Relaxed structures from a DFT study of Ge on In's site at the In core of the 90° Shockley partial in InP (F-43m)

They can include metastable forms and reference structures, such as a clean host or a free molecule. Learned potentials proposed many of the starting structures, and made any amorphous part.

The defect in the dipole's cell (GeIn287P288, charge +2, net moment 1 μB), relaxed in r2SCAN:
576
Lattice="20.4103 -20.5032 0.021 22.9027 20.5032 -0.0398 0 0 16.707" pbc="T T T"
P 11.417 -10.675 0.02
P 28.303 -7.265 0
In 8.947 -6.383 0.011
In 30.704 -6.433 0.023
P 30.782 -3.868 0.009
P 37.695 -3.929 -0.001
P 8.841 -3.823 0.01
In 3.96 -2.984 0.005
In 1.113 0.429 0.002
In 8.229 0.418 0.042
P 36.882 2.934 -0.008
P 15.013 2.962 0.011
P 22.079 2.992 -0.011
In 17.395 3.873 0.005
In 24.499 3.869 -0.014
P 17.424 6.413 0.007
P 24.601 6.421 -0.007
P 31.883 6.355 0.037
In 34.307 7.243 -0.009
In 19.824 7.27 -0.004
In 27.024 7.265 -0.001
P 12.652 9.789 -0.012
P 19.835 9.82 0.004
P 27.053 9.825 -0.007
In 15.044 10.631 0.033
In 22.233 10.688 -0.01
In 29.472 10.678 0.006
P 22.181 13.246 -0.016
P 29.438 13.242 -0.017
In 17.394 14.028 -0.004
In 24.585 14.101 -0.022
In 19.641 17.495 -0.032
P 3.542 -0.444 0.067
In 31.868 3.776 0.111
P 15.008 13.176 0.088
Ge 14.567 0.643 0.228
In 33.186 -3.089 0.288
P 33.933 -0.618 0.901
In 12.039 0.601 1.449
P 36.007 -0.63 1.742
P 12.741 -3.734 1.912
In 12.668 -6.322 2.022
In 15.241 -2.9 2.02
P 30.044 -0.501 2.005
P 15.844 -0.345 1.975
In 25.388 0.446 1.991
In 40.857 0.448 2.041
P 11.451 3.035 1.985
In 6.752 3.898 2.031
In 9.058 7.287 2.025
In 23.228 17.512 2.049
P 17.63 -17.507 2.089
In 20.038 -16.645 2.095
P 19.913 -14.09 2.092
P 27.082 -14.062 2.066
In 15.031 -13.272 2.096
In 22.318 -13.239 2.091
P 15.037 -10.69 2.091
P 22.285 -10.682 2.087
P 29.449 -10.679 2.075
In 31.859 -9.899 2.088
In 10.214 -9.775 2.112
In 17.462 -9.824 2.093
In 24.684 -9.821 2.087
P 31.846 -7.364 2.093
P 17.517 -7.251 2.095
P 24.72 -7.265 2.085
P 10.229 -7.185 2.097
In 19.947 -6.41 2.089
In 27.12 -6.423 2.084
P 27.224 -3.864 2.075
P 5.221 -3.82 2.104
P 20.1 -3.846 2.094
In 36.515 -3.142 2.102
In 22.528 -2.971 2.078
In 29.622 -3.042 2.093
In 7.64 -2.926 2.136
P 22.942 -0.429 2.056
In 4.793 0.431 2.127
In 18.274 0.459 2.067
P 4.396 2.975 2.069
P 18.525 2.999 2.095
P 25.709 2.992 2.063
In 35.547 3.716 2.078
In 28.167 3.823 2.072
In 13.81 3.931 2.06
In 20.925 3.869 2.083
P 35.509 6.314 2.067
P 21.008 6.419 2.086
P 28.243 6.39 2.081
P 13.856 6.455 2.069
In 30.678 7.234 2.131
In 16.254 7.271 2.096
In 23.412 7.287 2.083
P 16.248 9.809 2.114
P 23.437 9.843 2.081
P 30.705 9.816 2.094
In 18.64 10.666 2.093
In 25.849 10.698 2.08
P 18.588 13.215 2.093
P 25.812 13.259 2.07
In 20.974 14.088 2.075
In 28.226 14.122 2.074
P 20.841 16.643 2.057
P 22.857 20.06 2.051
In 34.226 -6.539 2.223
P 7.257 -0.383 2.242
P 33.034 2.88 2.25
P 34.166 -4.002 2.411
In 32.349 0.413 2.649
P 12.369 -0.443 3.8
In 28.826 0.425 4.039
In 37.089 0.426 3.991
P 13.861 -7.184 4.144
In 11.631 -2.915 4.069
P 26.438 -0.441 4.132
P 39.571 -0.437 4.056
P 14.948 2.996 4.135
P 36.853 2.969 4.148
P 7.888 3.096 4.136
In 39.293 3.838 4.129
In 10.269 3.94 4.1
P 10.264 6.474 4.105
P 24.443 16.652 4.141
In 19.641 17.527 4.133
P 21.235 -17.517 4.182
In 23.632 -16.658 4.183
P 16.278 -14.104 4.178
P 23.508 -14.105 4.179
In 18.696 -13.243 4.179
In 25.899 -13.248 4.172
P 11.422 -10.682 4.192
P 18.675 -10.68 4.177
P 25.854 -10.698 4.174
In 28.25 -9.871 4.168
In 13.835 -9.775 4.168
In 21.09 -9.831 4.176
P 21.138 -7.27 4.175
P 28.248 -7.331 4.174
In 30.661 -6.596 4.187
In 23.545 -6.404 4.172
In 9.027 -6.253 4.188
In 16.301 -6.342 4.161
P 30.64 -4.073 4.166
P 37.706 -3.903 4.203
P 16.412 -3.755 4.154
P 23.683 -3.847 4.168
P 9.065 -3.64 4.19
In 3.942 -2.989 4.183
In 18.898 -2.97 4.169
In 26.091 -2.988 4.162
P 3.571 -0.442 4.186
P 19.322 -0.431 4.201
In 1.155 0.436 4.157
In 14.726 0.446 4.16
In 21.773 0.441 4.161
P 29.357 2.944 4.184
P 22.085 2.989 4.169
In 17.338 3.859 4.172
In 24.509 3.859 4.155
P 31.88 6.349 4.242
P 17.418 6.406 4.183
P 24.615 6.42 4.164
In 34.311 7.231 4.162
In 12.66 7.283 4.157
In 19.817 7.264 4.175
In 27.037 7.279 4.165
P 12.647 9.818 4.169
P 19.833 9.814 4.177
P 27.079 9.848 4.163
In 15.053 10.617 4.211
In 22.229 10.684 4.171
In 29.502 10.726 4.173
P 22.178 13.24 4.163
P 29.508 13.31 4.156
In 17.396 14.045 4.188
In 24.58 14.096 4.156
In 31.852 3.769 4.333
P 15.029 13.153 4.264
In 8.348 0.579 4.377
In 32.925 -3.126 4.49
P 32.248 -0.637 5.129
In 10.867 0.611 5.574
P 30.168 -0.637 5.95
P 36.124 -0.503 6.136
In 40.826 0.435 6.146
P 17.516 -7.229 6.243
In 29.583 -3.133 6.241
In 25.341 0.46 6.243
P 11.441 3.041 6.161
In 13.809 3.894 6.209
In 28.129 3.853 6.244
P 13.841 6.433 6.24
In 9.071 7.276 6.211
P 25.806 13.244 6.242
In 20.976 14.098 6.248
In 28.22 14.102 6.238
P 20.838 16.656 6.225
In 23.226 17.525 6.227
P 22.861 20.075 6.193
P 17.606 -17.516 6.261
In 20.023 -16.656 6.267
P 19.902 -14.097 6.271
P 27.09 -14.066 6.271
In 15.073 -13.224 6.266
In 22.311 -13.248 6.268
P 15.053 -10.654 6.253
P 22.276 -10.689 6.268
P 29.456 -10.684 6.256
In 31.859 -9.882 6.285
In 10.216 -9.778 6.279
In 17.474 -9.799 6.257
In 24.675 -9.829 6.26
P 24.705 -7.275 6.264
P 31.848 -7.344 6.297
P 10.229 -7.187 6.273
In 27.109 -6.452 6.266
In 19.948 -6.402 6.258
In 12.666 -6.317 6.254
P 27.188 -3.898 6.263
P 5.208 -3.846 6.261
P 20.093 -3.842 6.252
P 12.735 -3.724 6.253
In 22.523 -2.976 6.255
In 36.508 -3.05 6.275
In 7.618 -2.938 6.259
In 15.234 -2.937 6.292
P 7.045 -0.437 6.341
P 22.922 -0.434 6.255
In 4.658 0.431 6.311
In 18.14 0.442 6.296
P 4.396 2.984 6.257
P 18.486 2.982 6.262
P 25.686 3.002 6.255
In 35.641 3.842 6.278
In 6.764 3.892 6.251
In 20.9 3.851 6.253
P 21.002 6.406 6.26
P 28.231 6.412 6.262
P 35.558 6.403 6.253
In 16.238 7.263 6.27
In 23.41 7.272 6.252
In 30.664 7.261 6.306
P 16.246 9.804 6.298
P 23.436 9.83 6.256
P 30.7 9.836 6.269
In 18.64 10.657 6.266
In 25.848 10.684 6.252
P 18.597 13.204 6.266
In 34.238 -6.529 6.367
P 15.666 -0.391 6.37
P 33.22 2.938 6.431
P 34.191 -3.987 6.485
In 33.844 0.461 6.821
P 10.721 -0.417 8.011
In 29.118 0.432 8.191
In 37.364 0.402 8.169
In 25.896 -13.201 8.344
P 25.877 -10.653 8.347
In 13.84 -9.808 8.348
In 28.281 -9.823 8.343
P 13.89 -7.233 8.321
In 16.327 -6.395 8.349
P 16.468 -3.832 8.35
P 23.685 -3.835 8.348
In 26.096 -2.962 8.343
In 11.287 -2.93 8.259
P 19.337 -0.452 8.349
P 39.753 -0.452 8.28
P 26.622 -0.432 8.26
In 21.753 0.444 8.333
P 36.882 2.935 8.345
P 7.946 2.989 8.323
P 22.069 2.99 8.345
P 29.388 2.972 8.311
P 14.961 3.133 8.343
In 10.292 3.911 8.253
In 17.376 3.902 8.35
In 24.492 3.868 8.341
In 39.296 3.854 8.323
P 10.263 6.448 8.298
P 24.6 6.422 8.347
In 34.307 7.244 8.345
In 12.659 7.262 8.33
In 19.832 7.284 8.349
P 12.654 9.796 8.342
P 27.056 9.828 8.347
In 22.238 10.695 8.344
P 22.185 13.251 8.337
P 29.446 13.25 8.336
In 17.395 14.03 8.35
In 24.589 14.104 8.331
P 24.46 16.661 8.313
In 19.642 17.496 8.321
P 21.227 -17.517 8.355
In 23.622 -16.654 8.36
P 16.282 -14.089 8.359
P 23.515 -14.096 8.355
In 18.698 -13.226 8.359
P 11.416 -10.673 8.373
P 18.667 -10.659 8.355
In 21.087 -9.819 8.354
P 21.13 -7.255 8.354
P 28.306 -7.27 8.353
In 8.956 -6.372 8.364
In 23.542 -6.398 8.352
In 30.707 -6.441 8.377
P 30.784 -3.874 8.363
P 37.695 -3.927 8.352
P 8.866 -3.806 8.362
In 3.967 -2.981 8.357
In 18.921 -2.991 8.351
P 3.549 -0.441 8.418
In 1.118 0.432 8.354
In 8.266 0.431 8.389
P 17.433 6.44 8.358
P 31.882 6.355 8.391
In 27.023 7.267 8.353
P 19.841 9.832 8.357
In 15.047 10.635 8.387
In 29.475 10.684 8.359
P 15.009 13.179 8.442
In 14.653 0.629 8.505
In 31.867 3.776 8.465
In 33.187 -3.091 8.642
P 33.934 -0.619 9.255
In 11.944 0.618 9.968
P 36.007 -0.63 10.095
P 12.737 -3.745 10.286
In 25.372 0.445 10.347
P 17.631 -17.505 10.441
In 20.04 -16.643 10.445
P 19.913 -14.088 10.442
P 27.087 -14.059 10.419
In 15.031 -13.269 10.449
In 22.32 -13.239 10.442
P 15.036 -10.686 10.443
P 22.285 -10.681 10.437
P 29.453 -10.68 10.43
In 24.685 -9.822 10.438
P 24.719 -7.267 10.435
In 19.939 -6.403 10.446
In 27.121 -6.426 10.435
In 12.663 -6.331 10.381
P 27.225 -3.867 10.426
In 15.245 -2.957 10.42
In 22.516 -2.97 10.434
In 29.623 -3.045 10.445
P 30.046 -0.504 10.356
P 22.919 -0.427 10.418
In 18.233 0.443 10.445
In 40.857 0.45 10.392
P 4.401 2.977 10.422
P 18.495 2.988 10.438
P 25.704 2.99 10.416
P 11.421 3.073 10.37
In 35.547 3.716 10.431
In 28.163 3.821 10.425
In 6.756 3.903 10.386
In 20.901 3.861 10.433
In 13.787 3.964 10.438
P 35.509 6.315 10.42
P 21.003 6.413 10.438
P 28.24 6.388 10.435
P 13.843 6.484 10.443
In 9.065 7.286 10.38
In 16.251 7.274 10.449
In 23.408 7.283 10.437
P 23.437 9.841 10.435
P 30.702 9.815 10.448
In 18.64 10.668 10.447
In 25.849 10.698 10.433
P 18.588 13.217 10.447
P 25.814 13.26 10.423
In 20.975 14.089 10.428
In 28.229 14.124 10.427
P 20.842 16.644 10.41
In 23.229 17.513 10.4
P 22.856 20.06 10.399
In 31.865 -9.906 10.451
In 10.211 -9.778 10.466
In 17.458 -9.812 10.45
P 31.849 -7.369 10.45
P 10.224 -7.188 10.453
P 17.505 -7.236 10.46
P 5.228 -3.817 10.457
P 20.084 -3.838 10.455
In 36.516 -3.142 10.456
In 7.646 -2.922 10.485
P 15.822 -0.441 10.517
In 4.804 0.433 10.474
In 30.676 7.232 10.484
P 16.248 9.813 10.47
In 34.227 -6.54 10.578
P 7.275 -0.376 10.583
P 33.034 2.88 10.602
P 34.167 -4.003 10.765
In 32.35 0.412 11.001
P 12.355 -0.47 12.257
In 37.089 0.426 12.345
In 11.611 -2.944 12.443
P 39.571 -0.437 12.408
In 28.827 0.424 12.388
P 21.234 -17.517 12.532
In 23.632 -16.659 12.535
P 16.278 -14.105 12.53
P 23.508 -14.106 12.53
In 18.697 -13.244 12.529
In 25.899 -13.248 12.525
P 11.421 -10.685 12.546
P 18.675 -10.68 12.528
P 25.854 -10.698 12.525
In 28.249 -9.871 12.521
In 13.834 -9.779 12.524
In 21.091 -9.832 12.527
P 21.139 -7.271 12.525
P 28.249 -7.331 12.526
P 13.859 -7.189 12.503
In 30.662 -6.596 12.541
In 23.545 -6.406 12.522
In 9.021 -6.26 12.545
In 16.298 -6.344 12.548
P 30.641 -4.073 12.519
P 23.683 -3.849 12.517
P 9.05 -3.648 12.55
In 3.94 -2.989 12.534
In 18.885 -2.966 12.537
In 26.091 -2.99 12.512
P 3.569 -0.442 12.527
P 26.439 -0.443 12.479
In 1.153 0.436 12.504
In 21.748 0.441 12.528
P 29.356 2.943 12.535
P 14.937 2.991 12.498
P 22.076 2.986 12.516
P 36.853 2.969 12.501
P 7.874 3.103 12.499
In 39.293 3.838 12.482
In 17.33 3.855 12.523
In 24.502 3.856 12.506
In 10.25 3.959 12.488
P 17.413 6.402 12.536
P 24.611 6.417 12.518
P 10.259 6.489 12.475
In 34.311 7.229 12.515
In 12.662 7.274 12.546
In 19.812 7.261 12.526
In 27.033 7.277 12.519
P 12.649 9.811 12.539
P 19.831 9.811 12.531
P 27.076 9.846 12.517
In 22.227 10.682 12.523
In 29.499 10.723 12.527
P 22.177 13.238 12.516
P 29.503 13.306 12.511
In 17.396 14.044 12.542
In 24.579 14.095 12.509
P 24.442 16.651 12.493
In 19.641 17.526 12.486
P 37.706 -3.905 12.557
P 16.4 -3.757 12.574
P 19.285 -0.424 12.591
In 14.699 0.448 12.638
P 31.879 6.347 12.595
In 15.053 10.615 12.568
P 15.029 13.151 12.62
In 8.34 0.587 12.731
In 31.852 3.767 12.685
In 32.926 -3.126 12.843
P 32.249 -0.637 13.48
In 10.827 0.593 13.979
P 30.169 -0.636 14.301
P 36.125 -0.503 14.49
In 40.827 0.433 14.498
P 11.429 3.026 14.529
P 22.862 20.074 14.544
P 17.605 -17.517 14.613
In 20.022 -16.659 14.618
P 19.902 -14.1 14.621
P 27.082 -14.065 14.628
In 22.31 -13.25 14.619
In 15.074 -13.228 14.62
P 15.054 -10.659 14.607
P 22.277 -10.692 14.618
P 29.45 -10.677 14.614
In 31.855 -9.878 14.644
In 10.215 -9.782 14.633
In 17.477 -9.812 14.614
In 24.675 -9.831 14.612
P 24.707 -7.277 14.614
P 10.226 -7.192 14.629
P 17.526 -7.245 14.607
In 27.109 -6.452 14.617
In 19.955 -6.407 14.612
In 12.665 -6.329 14.615
P 27.189 -3.898 14.613
P 5.197 -3.85 14.614
P 20.102 -3.848 14.603
P 12.723 -3.736 14.624
In 29.583 -3.131 14.592
In 36.508 -3.05 14.629
In 22.53 -2.979 14.607
In 7.601 -2.934 14.617
P 22.934 -0.438 14.6
In 25.349 0.459 14.591
P 4.385 2.981 14.613
P 18.492 2.986 14.61
P 25.687 3.001 14.604
In 13.815 3.824 14.606
In 35.641 3.84 14.631
In 6.751 3.892 14.615
In 20.907 3.852 14.605
In 28.13 3.851 14.595
P 13.849 6.377 14.62
P 20.999 6.406 14.613
P 28.231 6.411 14.614
P 35.558 6.401 14.606
In 16.234 7.247 14.628
In 9.059 7.285 14.575
In 23.407 7.271 14.606
P 23.433 9.828 14.609
P 30.699 9.833 14.622
In 18.637 10.649 14.62
In 25.845 10.681 14.605
P 18.594 13.198 14.62
P 25.801 13.241 14.596
In 20.974 14.095 14.601
In 28.214 14.098 14.593
P 20.836 16.653 14.578
In 23.224 17.523 14.579
P 31.847 -7.34 14.653
In 34.237 -6.529 14.722
In 15.202 -2.899 14.701
P 7.02 -0.435 14.687
In 4.641 0.425 14.66
In 18.107 0.457 14.7
In 30.663 7.259 14.659
P 16.242 9.79 14.654
P 34.191 -3.987 14.839
P 33.22 2.937 14.784
P 15.589 -0.312 14.932
In 33.845 0.461 15.174
P 10.638 -0.449 16.356
In 29.124 0.433 16.543
In 37.365 0.401 16.523
In 11.252 -2.941 16.609
P 39.755 -0.452 16.634
P 26.631 -0.432 16.609
In 10.286 3.91 16.616
P 21.221 -17.52 16.71
In 23.614 -16.655 16.715
P 16.282 -14.093 16.713
P 23.51 -14.098 16.71
In 18.701 -13.236 16.712
In 25.89 -13.2 16.701
P 18.673 -10.671 16.708
P 25.873 -10.653 16.703
In 13.843 -9.814 16.703
In 21.09 -9.825 16.707
In 28.275 -9.817 16.699
P 21.137 -7.262 16.705
P 13.895 -7.239 16.677
In 16.331 -6.401 16.703
In 23.548 -6.401 16.704
P 16.483 -3.837 16.702
P 23.693 -3.838 16.699
In 18.937 -2.995 16.701
In 26.102 -2.961 16.695
P 19.373 -0.459 16.695
In 21.781 0.445 16.679
P 7.941 2.983 16.678
P 29.389 2.973 16.663
In 39.296 3.851 16.677
P 10.257 6.447 16.653
In 12.655 7.254 16.683
P 24.454 16.658 16.667
